Computed values

| Compound | Case | Functional | Remark | Result |
|---|---|---|---|---|
| OH/α-cristobalite SiO$_{2}$(101) with 4.9 Si–H nm⁻² | molecular adsorption, coverage 0.61 nm⁻² | RPBE-D3//r²SCAN+rVV10 | not checked against measurements; at best metastable, as a reacted form is lower in r2SCAN+rVV10 | binding energy to the surface (negative if bound) -0.14 eV |
| Mo(CO)₆ adsorption on fluorinated bixbyite Y₂O₃(111), bridging F coverage 3.1 nm⁻² | 0.52 intact molecules per nm² | rev-vdW-DF2//r²SCAN+rVV10 | not checked against measurements; a bond of the surface opens | binding energy to the surface (negative if bound) -0.83 eV |
| BH3 adsorbed on Mo(321) precovered with 1.8 acac per nm² | 1.67 nm² cell, acac: acetylacetonate | r²SCAN+rVV10//rev-vdW-DF2 | the same calculation in rev-vdW-DF2 missed its lab check on clean surfaces; the layer has a lower arrangement that the search missed | ΔE$_{ads}$ (negative for stable adsorption) -3.27 eV |
| WCl$_{5}$ on pristine hexagonal wurtzite ZnO(10$\bar{1}$0) | molecular adsorption, coverage 0.75 nm⁻² | rev-vdW-DF2//r²SCAN+rVV10 | not checked against measurements; a bond of the surface opens | binding energy to the surface (negative if bound) -3.24 eV |
| RuCp2 adsorbed on Pt(111), with a quarter layer of O in fcc hollows (2×2) | molecular adsorption, coverage 0.94 nm⁻² | rev-vdW-DF2 | not checked against measurements; partly dissociated, with a bond stretched by over 18%; a bond of the surface opens | binding energy to the surface (negative if bound) -1.35 eV |
| H$_{2}$O$_{2}$ adsorbed at Rh(111) with 2.5 nm⁻² of pre-adsorbed Me-amd | 1.57 nm² cell, Me-amd: N,N'-dimethylacetamidinate | optB88-vdW//rev-vdW-DF2 | the same calculation in rev-vdW-DF2 missed its lab check on clean surfaces | ΔE$_{ads}$ (negative for stable adsorption) -0.93 eV |
| Ru(C6H6)(chd) adsorbed on Ru(10-15) precovered with 5.9 CO per nm² | 1.69 nm² cell, chd: 1,3-cyclohexadiene | rev-vdW-DF2 | this method missed its lab check on clean surfaces; an adsorbate's ring lies on the surface, and has nearly left its metal | ΔE$_{ads}$ (negative for stable adsorption) -3.94 eV |
| SiMe3(NMe2) adsorbed on AlN(10-10), with one OH on each top Al and one H on each top N | coverage 1.08 per nm², intact | r²SCAN+rVV10 | not checked against measurements; the surface is metastable, as it has a lower form | binding energy to the surface (negative if bound) -0.75 eV |
| CO$_{2}$ adsorbate on NiAl(100), Al-terminated | - | rev-vdW-DF2 | this method missed its lab check | ΔE$_{ads}$ (negative for stable adsorption) -2.13 eV; E$_{form}$ (ref. H$_{2}$O(g), CH$_{4}$(g), H$_{2}$(g)) -0.14 eV |
| O$_{3}$ adsorbed on Ge(100)-(2×1) with one SH and one H per dimer, all SH on the same side of the row | molecular adsorption, coverage 0.78 nm⁻² | RPBE-D3//r²SCAN+rVV10 | not checked against measurements; at best metastable, as a reacted form is lower in r2SCAN+rVV10; a bond of the surface opens | binding energy to the surface (negative if bound) -0.84 eV |
| Ti(CH3)2Cp2 adsorbed on Si-terminated C54-TiSi2(111) precovered with 3.9 N(CH3)2 per nm² | slab cell with a surface area of 1.82 nm² | RPBE//rev-vdW-DF2 | the same calculation in rev-vdW-DF2 missed its lab check on clean surfaces; the search may have missed a lower arrangement of the layer | ΔE$_{ads}$ (negative for stable adsorption) 0.33 eV; coverage-induced change in adsorption energy from the clean surface (positive if weaker) -0.04 eV |
| AlCl3 adsorbed on Al-terminated Al3Ta(110) precovered with 8.6 CH3O per nm² | 1.4 nm² cell | rev-vdW-DF2 | this method missed its lab check on clean surfaces; the surface itself rearranges; the layer rearranges into a lower form than its reference; it may split as it lands | ΔE$_{ads}$ (negative for stable adsorption) -0.52 eV |
| SiF4 adsorbed on Ru/Si-terminated CsCl-type RuSi(110) precovered with 14.4 Si per nm² | 0.97 nm² cell | RPBE//rev-vdW-DF2 | the same calculation in rev-vdW-DF2 missed its lab check on clean surfaces | ΔE$_{ads}$ (negative for stable adsorption) 0.09 eV; coverage-induced change in adsorption energy from the clean surface (positive if weaker) -0.01 eV |
| SiH2(NMe2)2 adsorbed on Si(111), with one H on each top Si atom | molecular adsorption, coverage 0.87 nm⁻² | HSE06-D3//r²SCAN+rVV10 | not checked against measurements | binding energy to the surface (negative if bound) -0.51 eV |
| Al/Ru-terminated RuAl(110) with adsorbed AlH$_{3}$ | - | optB88-vdW//rev-vdW-DF2 | the same calculation in rev-vdW-DF2 missed its lab check | ΔE$_{ads}$ (negative for stable adsorption) -3.70 eV; ΔE$_{f}$ vs. Al(s) and H$_{2}$(g) -2.49 eV |
| Nb(CH$_{3}$)$_{3}$Cl$_{2}$ adsorbed on H-precovered (9.8 nm⁻²) Si-terminated NbSi$_{2}$(10$\bar{1}$2) | slab cell with a surface area of 1.53 nm² | r²SCAN+rVV10//rev-vdW-DF2 | the same calculation in rev-vdW-DF2 missed its lab check on clean surfaces; the layer rearranges into a higher form than its reference, and a lower one may exist | ΔE$_{ads}$ (negative for stable adsorption) -0.74 eV; coverage-induced change in adsorption energy from the clean surface (positive if weaker) 0.94 eV |